Simulation summary

At the rev-vdW-DF2 level, CH3N* → CH2N* + H* on Rh(111) (remark: this method missed its lab check) shows an activation barrier from the adsorbed reactant of 0.91 eV. At the rev-vdW-DF2 level, the reaction CH3CH2CH2* → CH3CHCH2* + H* on Mo/N-terminated β-Mo2N(001) (remark: this method missed its lab check) shows an activation barrier from the adsorbed reactant of 0.34 eV. At the optB88-vdW//rev-vdW-DF2 level, H transfer from adsorbed cyclo[CH(SiH)CHCHCHCH] to the Si-terminated IrSi(011) surface (indexed with b < a < c) to form adsorbed cyclo[CH(Si)CHCHCHCH] (remark: the same calculation in rev-vdW-DF2 missed its lab check) shows an activation barrier from the adsorbed reactant of 0.26 eV. According to optB88-vdW//rev-vdW-DF2, the elementary step CH3CH* + * → CH3* + CH* on Si-terminated TiSi2(111) in the C54 phase (remark: the same calculation in rev-vdW-DF2 missed its lab check) has an activation barrier from the adsorbed reactant of 1.76 eV. According to RPBE//rev-vdW-DF2, the reaction RuO(PhEt)* → RuO* + PhEt* on Ru(10-15) (PhEt: ethylbenzene) (remark: the barrier may be too low, as DFT didn't follow the whole path) has an activation barrier from the adsorbed reactant of 0.31 eV. At the RPBE//rev-vdW-DF2 level, the reaction CH3C(CH3)NCH* → CH3C(CH2)NCH* + H* on Si-terminated CoSi2(111) shows an activation barrier from the adsorbed reactant of 1.21 eV. At the r2SCAN+rVV10//rev-vdW-DF2 level, the dissociation step *Co(CO)2(NO) → *Co(CO)(NO) + *CO on the (110) facet of CoAl terminated by both Al and Co (remark: the same calculation in rev-vdW-DF2 missed its lab check; the energy of spin polarization is rev-vdW-DF2's; the slab's lower magnetic state isn't used) shows an activation barrier from the adsorbed reactant of 0.25 eV. At the optB88-vdW//rev-vdW-DF2 level, AlH3I(ads) → AlH2I(ads) + H(ads) on Al-terminated θ-phase CuAl2(001) (remark: the same calculation in rev-vdW-DF2 missed its lab check) shows an activation barrier from the adsorbed reactant of 0.60 eV. According to r2SCAN+rVV10//rev-vdW-DF2, the reaction Al(CH3)ClF* → AlClF* + CH3* on Al-terminated Al3Ti(110) (remark: the same calculation in rev-vdW-DF2 missed its lab check; the top lies below the separated reactants or products) has an activation barrier from the adsorbed reactant of 0.40 eV and an energy of the transition state relative to the gas-phase reactant of -1.59 eV. At the r2SCAN+rVV10//rev-vdW-DF2 level, the surface step Al(Me-amd)(CH3)2* → Al(CH3)2* + Me-amd* on the Al/Sc-terminated Al3Sc(111) surface (Me-amd: N,N'-dimethylacetamidinate) (remark: the same calculation in rev-vdW-DF2 missed its lab check) shows an activation barrier from the adsorbed reactant of 0.39 eV and an energy of the transition state relative to the gas-phase reactant of -0.98 eV. At the RPBE//rev-vdW-DF2 level, the reaction CN* → C* + N* on Si-terminated hexagonal MoSi2(10-11) (remark: the surface itself rearranges; a much lower path may exist) shows an activation barrier from the adsorbed reactant of 2.05 eV. According to r2SCAN+rVV10//rev-vdW-DF2, CH2CNCH* → CH2CNC* + H* on Ir(111) (remark: the same calculation in rev-vdW-DF2 missed its lab check) has an activation barrier from the adsorbed reactant of 0.44 eV. At the RPBE//rev-vdW-DF2 level, the surface reaction CH3C_ads → CH3_ads + C_ads at the Si-terminated (10-12) surface of NbSi2 (remark: the surface itself rearranges) shows an activation barrier from the adsorbed reactant of 2.19 eV. According to rev-vdW-DF2, cyclo[C(CH2CH3)(SiCl2)CHCHCHCH]* → cyclo[C(CH2CH3)(SiCl)CHCHCHCH]* + Cl* on Ni-terminated δ-Ni2Si(100) (axes b < a < c) (remark: this method missed its lab check) has an activation barrier from the adsorbed reactant of 0.28 eV. At the rev-vdW-DF2 level, the reaction cyclo[CH(SiH2)CHCHCHCH]* → cyclo[CH(SiH)CHCHCHCH]* + H* on Ni/Si-terminated NiSi(111) (remark: this method missed its lab check; the surface itself rearranges; a lower path, on which other bonds change too, may exist) shows an activation barrier from the adsorbed reactant of 0.46 eV. At the r2SCAN+rVV10//rev-vdW-DF2 level, the dissociation step *Ti(NH)F3 → *TiF3 + *NH on the (100) facet of TiN terminated by both N and Ti (remark: the same calculation in rev-vdW-DF2 missed its lab check) shows an activation barrier from the adsorbed reactant of 2.85 eV. According to RPBE//rev-vdW-DF2, Mo(OH)Cl3* → MoOCl3* + H* on Mo(110) has an activation barrier from the adsorbed reactant of 1.05 eV. According to optB88-vdW//rev-vdW-DF2, the reaction Ni(CH2CHCH2)(Cp)* → Ni(cyclo[CCHCHCHCH])(CH2CHCH2)* + H* on Al/Ni-terminated NiAl(110) (remark: the same calculation in rev-vdW-DF2 missed its lab check) has an activation barrier from the adsorbed reactant of 0.89 eV and an energy of the transition state relative to the gas-phase reactant of 0.20 eV. At the rev-vdW-DF2 level, SiCl2* → SiCl* + Cl* on Ni(111) (remark: this method missed its lab check) shows an activation barrier from the adsorbed reactant of 0.12 eV and an energy of the transition state relative to the gas-phase reactant of -2.73 eV. According to RPBE//rev-vdW-DF2, the reaction Ta((CH3)3CN)(N(CH3)2)(NH3)* → Ta((CH3)3CN)(HN(CH3)2)(NH2)* on N-terminated ε-TaN(10-11) has an activation barrier from the adsorbed reactant of 1.46 eV. According to RPBE//rev-vdW-DF2, the surface reaction Al(CH3CH(CH2)CH3)3I(ads) → Al(CH3CH(CH2)CH3)3(ads) + I(ads) on aluminum-terminated γ-TiAl(110) (remark: the top lies below the separated reactants or products) has an activation barrier from the adsorbed reactant of 0.29 eV. At the optB88-vdW//rev-vdW-DF2 level, HCHO* → HCO* + H* on Cu(111) (remark: the same calculation in rev-vdW-DF2 missed its lab check) shows an activation barrier from the adsorbed reactant of 0.81 eV and an energy of the transition state relative to the gas-phase reactant of 0.52 eV. At the optB88-vdW//rev-vdW-DF2 level, CH2CHC(a) → CHCHC(a) + H(a) on the Al-terminated (110) face of Al3Ta (remark: the same calculation in rev-vdW-DF2 missed its lab check) shows an activation barrier from the adsorbed reactant of 1.21 eV. According to RPBE//rev-vdW-DF2, the reaction SiH2OC(CH3)(CHC(CH3)(O))* → acac* + SiH2* on Co(0001) (acac: acetylacetonate) (remark: the saddle has no imaginary mode on a rigid slab; the barrier may be far too high, as the path may not begin at the reactant's lowest pose) has an activation barrier from the adsorbed reactant of 0.82 eV. At the optB88-vdW//rev-vdW-DF2 level, the reaction WOF* → WO* + F* on W(110) (remark: the same calculation in rev-vdW-DF2 missed its lab check) shows an activation barrier from the adsorbed reactant of 1.24 eV. At the rev-vdW-DF2 level, the dissociation step *CH3N(CH)CH2 → *CH3NCH2 + *CH on the (110) facet of RhAl terminated by both Al and Rh (remark: this method missed its lab check) shows an activation barrier from the adsorbed reactant of 1.33 eV. According to rev-vdW-DF2, CH3CH2CH2CH3(ads) → CH3CH2CH2CH2(ads) + H(ads) on IrAl(110) with mixed Al/Ir termination (remark: this method missed its lab check) has an activation barrier from the adsorbed reactant of 0.63 eV and an energy of the transition state relative to the gas-phase reactant of 0.20 eV. According to r2SCAN+rVV10//rev-vdW-DF2, bond scission in Zr(CH2)(CH3)* to give Zr(CH3)* and CH2* on ZrSi2(021) with Si termination (axis convention c < a < b) (remark: the same calculation in rev-vdW-DF2 missed its lab check; the barrier may be too low, as DFT didn't follow the whole path) has an activation barrier from the adsorbed reactant of 1.26 eV. At the RPBE//rev-vdW-DF2 level, the splitting of CH2NH2* into CH2* and NH2* on the RuAl(100) surface with aluminum as the outermost layer (remark: a stray imaginary mode, so a lower structure may lie near) shows an activation barrier from the adsorbed reactant of 1.34 eV.